In-Ga-Zn oxide (amorphous, 3:1:1 metal atomic ratio), In atom (bonded to 6 O; 2.80 Å from the defect) at an O vacancy with one H 2.8 Å away (charge -1; as H on metal; the missing O was bonded to 3 In and 1 Ga; the metals nearest to the vacant site are Ga at 1.4 Å, In at 2.0 Å, In at 2.5 Å, In at 3.6 Å and Ga at 3.9 Å) | LAK on r2SCAN geometries (remark: such values missed their lab check, which had only other elements; a learned potential made the glass; metals trap two of the electrons, and in HSE06 such forms are almost never as stable as charge +1) | ¹¹⁵In C_Q: 153 MHz
a-Ga-Zn-O (cation ratio Ga:Zn = 2:1), Zn atom (neighbours O at 1.91, 1.96, 1.98 and 2.14 Å; nearest metal Ga at 3.17 Å; 2.46 Å from the defect) at interstitial H (charge +1; as a hydroxyl; nearest metals Ga at 2.4 Å, Zn at 2.5 Å, Zn at 2.6 Å, Ga at 2.8 Å and Ga at 3.1 Å) | LAK on r2SCAN geometries (remark: such values missed their lab check; a learned potential made the glass) | ⁶⁷Zn quadrupolar coupling constant C_Q: -22.5 MHz | electric-field-gradient (EFG) asymmetry η: 0.89
subsurface P_i in IrSi(011) (Si termination), lattice setting b < a < c, 1.3 × 10¹⁴ P atoms/cm², most stable site at depth ≤ 2.15 Å | rev-vdW-DF2 (remark: a host atom moved far off its site; metastable, as a structure with a displaced host atom lies over 1 eV lower) | lowest of the three P normal-mode frequencies in a rigid host: 280 cm^-1 | second lowest of the three P normal-mode frequencies in a rigid host: 331 cm^-1 | P vibrational frequency (highest of three modes, frozen lattice): 455 cm^-1
diffusion of the interstitial H along the coincidence interface of NiAl(110) with Ru(0001), 8:15 surface unit cells, twist angle 30°, in-plane strain in Ru of -0.2% and -2.2% | RPBE (remark: the same calculation in r2SCAN missed its lab check; an idealized interface) | segregation energy relative to the same defect in bulk NiAl (negative = favourable): -0.60 eV